{"formula": "Sc2Se2O6ClF", "sg": "Pm", "xc": "SevenNet-l3i5 (machine-learned potential)", "ΘD (elastic) [K]": 308.1}
{"formula": "TlSnBr3", "sg": "R-3, rhombohedral", "xc": "rVV10", "ΘD (elastic) [K]": 49.89}
{"formula": "BeCdSn2P4", "sg": "I-4, tetragonal", "xc": "GGA-PBEsol", "ΘD (elastic) [K]": 344.9}
{"formula": "Sc4P3N", "sg": "Pm-3m, cubic", "xc": "PET-OMat-S (machine-learned potential)", "ΘD (elastic) [K]": 564.3}
{"formula": "ordered Ge1.5Sn0.5O3", "sg": "R-3, rhombohedral", "xc": "GGA-PBEsol", "ΘD (elastic) [K]": 504.9}
{"formula": "dibarium stannate (Ba2SnO4)", "sg": "Fddd, orthorhombic", "xc": "GGA-PBEsol", "ΘD (elastic) [K]": 239.8}
{"formula": "Sr6SnSiO2", "sg": "Fm-3m, cubic", "xc": "PBEsol+D3(BJ)", "ΘD (elastic) [K]": 351.8}
{"formula": "Ru3Pd3Ge2Si", "sg": "Amm2, orthorhombic", "xc": "GGA-PBEsol", "ΘD (elastic) [K]": 322.5}
{"formula": "CaMg3Bi2N6", "sg": "P1, triclinic", "xc": "GGA-PBEsol", "ΘD (elastic) [K]": 365.1}
{"formula": "K5AgO2Po", "sg": "P4/mmm, tetragonal", "xc": "LDA", "ΘD (elastic) [K]": 203.3}
{"formula": "Mg3Cd3Se5Te", "sg": "P3m1, trigonal", "xc": "GGA-PBEsol", "ΘD (elastic) [K]": 194.3}
{"formula": "KGaSe2", "sg": "I4/mcm, tetragonal", "xc": "GGA-PBEsol", "ΘD (elastic) [K]": 215.7}
{"formula": "NbVSe5", "sg": "C2, monoclinic", "xc": "PET-OMat-S (machine-learned potential)", "ΘD (elastic) [K]": 252.6}
{"formula": "YZr3", "sg": "P-6m2", "xc": "HSE06", "ΘD (elastic) [K]": 316.2}
{"formula": "Sr5Ca3N4Se", "sg": "Cm", "xc": "GGA-PBEsol", "ΘD (elastic) [K]": 252.3}
{"formula": "Ag2HgSiSeTe3", "sg": "Cm, monoclinic", "xc": "r²SCAN", "ΘD (elastic) [K]": 144.5}
{"formula": "Ta2CoNi3", "sg": "R-3m, rhombohedral", "xc": "EAM (force field)", "ΘD (elastic) [K]": 334.3}
{"formula": "ordered PtSe0.5S0.5", "sg": "Fmmm, orthorhombic", "xc": "PET-OMAD-S (machine-learned potential)", "ΘD (elastic) [K]": 183.4}
{"formula": "La2Pb2S3OCl2", "sg": "Pm", "xc": "SevenNet-0+D3(BJ) (machine-learned potential)", "ΘD (elastic) [K]": 144.9}
{"formula": "SrMg2O3", "sg": "Immm, orthorhombic", "xc": "r²SCAN", "ΘD (elastic) [K]": 617.5}
{"formula": "Ta2WV", "sg": "P4/mmm, tetragonal", "xc": "GGA-PBEsol", "ΘD (elastic) [K]": 271.8}
{"formula": "VRu2Zn", "sg": "P4/mmm, tetragonal", "xc": "GGA-PBEsol", "ΘD (elastic) [K]": 428.6}
{"formula": "Ba2Mg2Bi2O", "sg": "P63/mmc, hexagonal", "xc": "GGA-PBEsol", "ΘD (elastic) [K]": 212.6}
{"formula": "RaSrBr4", "sg": "R-3m", "xc": "GGA-PBEsol", "ΘD (elastic) [K]": 141.9}